Calculated properties

With PBEsol ΔSCF on r²SCAN+rVV10 geometries, we obtain for a surface O atom (bonded to Si, and to Sn of the adsorbate; accepting an H bond from O; 0.4 Å below the adsorbate-free surface's top heavy atom) beside the adsorbed product of the step O-H* + Sn(NMe2)4 → O-Sn(NMe2)3* + HNMe2 on amorphous SiO2 with 4.1 OH per nm² (coverage 0.69 per nm²) (remark: its lab check passed, but had no case like this; one small patch, and a learned potential made the glass; the surface is metastable, as it has a lower form; the product may have lower forms) an EB(O 1s) (adsorbate-free surface E_vac = 0, calibrated to one experimental line) of 537.34 eV and an O 1s binding energy shift relative to the substrate peak of -0.82 eV.

Calculations on the aqueous cleavage of the Hf-N bond of HfF3-NHHf(OH)3 (a cluster model of the oxidised surface of a nitride of Hf) by HCl (3 further explicit waters, etchant at 1 mol/L, its parts already together, a path on which the metal first binds the new group) with ωB97M-V/SMD//B3LYP-D4 (remark: this method missed its lab check; includes the metal's uptake of water; the metal may hold too few waters; forms with a further bridge, which can be much lower, were left out) yield a Gibbs free energy of the reactant complex relative to the separated reactants at 25 °C of -200.4 kJ/mol, a G_rel of the 1st TS (forming Hf–Cl bond, 25 °C, zero at separated reactants) of -173.0 kJ/mol, a G_rel of the intermediate after coordination of a new non-water ligand to the metal and before bond cleavage (25 °C, reference: separated reactants) of -227.0 kJ/mol, a ΔG(isolated reactants → transition state 2) for cleavage of the Hf–N bond at 25 °C of -160.5 kJ/mol and a Gibbs free energy change from the separated reactants to the product complex at 25 °C of -263.1 kJ/mol.

Calculations on Ca migration by the vacancy mechanism in MoSi2 (I4/mmm) (on Si's site, paired with a vacancy of Si) with RPBE on r²SCAN geometries (remark: not checked against measurements; may not be converged with the cell's size) yield a vacancy–solute binding energy, positive for attraction of 0.90 eV.

With PBE0-D3(BJ)/SMD//B3LYP-D4, we obtain for Ti–N bond scission by HCl(aq) in the TiF3-NHTi(OH)3 cluster model of an oxidized Ti nitride surface (with 3 extra waters treated explicitly, 1 mol L⁻¹ preassembled etchant, metal first coordinates the incoming group) (remark: this method missed its lab check; the metal has fewer neighbors than in many solids, so may react far more easily than its film; the metal may hold too few waters; ωB97M-V's barriers on metals are below measured ones; forms with a further bridge, which can be much lower, were left out) a Gibbs free energy barrier at 25 °C (largest rise from the reactants or any preceding minimum) of 41.6 kJ/mol and a log10 of the Eyring rate constant per bond (s⁻¹) at 25 °C and 1 M preassociated etchant of 5.5.